Calculated properties

According to HSE06 hybrid DFT, KAc2US6 (space group R3) has a computed min. direct gap of 2.82 eV.

At the r2SCAN+U level, La3VO5(OH)3 (space group P21/m) shows a bulk modulus B0 of 95 GPa.

According to r2SCAN+rVV10, Cs6Au2OBr2 (space group C2/m) has a number of 4p electrons per bromine atom in filled states of 5.8 and a bromine 4p band centre (filled states only, valence band top at zero) of -2.85 eV.

At the r2SCAN meta-GGA level, Ni4AlGe3 (space group Cm) shows an electric field gradient Vzz at Al of -3.96 ×10²¹ V/m², an Al-site field-gradient asymmetry parameter of 0.34, a magnitude of the Al quadrupole coupling constant of 14.0 MHz and a maximum aluminum nuclear quadrupole resonance (NQR) frequency of 4.12 MHz.